Computed values

Q: What does SOGGA give for RhNi3Cu3Al in R3m, no. 160?
A: The density of states within about 0.2 eV of the Fermi level is 0.829 states/eV per atom.

Q: What does LAK give for CsCl-type RhAl ((001) in-plane biaxial strain of -1.5%)?
A: The density of states within about 0.2 eV of the Fermi level is 0.300 states/eV per atom, the mean Fermi velocity is 5.246 10⁵ m/s, the energy relative to the unstrained cell is 7.147 meV/atom and the mean in-plane stress, positive in tension is -5.194 GPa.

Task: estimate the PBEsol result for Sc3NiZn2 in P-3m1 (at 3 GPa).
Answer: density of states within about 0.2 eV of the Fermi level 0.682 states/eV per atom

Task: estimate the AM05 result for La2Rh4FeBi3 in P-4m2, no. 115 (remark: not the ground state).
Answer: density of states within about 0.2 eV of the Fermi level 0.693 states/eV per atom, spin polarisation near the Fermi level -16.57 % and largest spin moment on one atom 2.856 μB

Task: estimate the optB88-vdW result for Pt2AgAuGa4 in Pm, no. 6 ((010) in-plane biaxial strain of +1%).
Answer: density of states within about 0.2 eV of the Fermi level 0.258 states/eV per atom

Q: What does LAK give for Ni3SbI3 in Pm, no. 6 (constrained to the Zn3SbI3 lattice)?
A: The density of states within about 0.2 eV of the Fermi level is 0.571 states/eV per atom, the spin polarisation near the Fermi level is -19.21 % and the largest spin moment on one atom is 1.334 μB.

Task: estimate the MS0 result for MnCoFe2 in P4/mmm, no. 123.
Answer: density of states within about 0.2 eV of the Fermi level 0.695 states/eV per atom, mean Fermi velocity 3.187 10⁵ m/s, spin polarisation near the Fermi level -17.94 % and largest spin moment on one atom 2.664 μB

Task: estimate the OFR2 result for Ni3Sn in P6_3/mmc, no. 194 (at 2 gigapascals).
Answer: density of states within about 0.2 eV of the Fermi level 0.594 states/eV per atom

Q: What does PBEsol give for Sc4RhCu2Pb in R-3m, no. 166 (constrained to the Sc4RhCu2Ga lattice)?
A: The density of states within about 0.2 eV of the Fermi level is 0.777 states/eV per atom.

Task: estimate the LDA (VWN) result for V3GaC in Pm-3m, no. 221.
Answer: density of states within about 0.2 eV of the Fermi level 1.624 states/eV per atom and largest spin moment on one atom 0.000 μB

Q: What does HSE06+D3(BJ) give for 2H-TaSe2 in P63/mmc (-1% uniaxial strain along [11-20])?
A: The density of states within about 0.2 eV of the Fermi level is 0.652 states/eV per atom.

Task: estimate the LDA result for Ti3NiPd2Ge2Si in Amm2.
Answer: density of states within about 0.2 eV of the Fermi level 0.582 states/eV per atom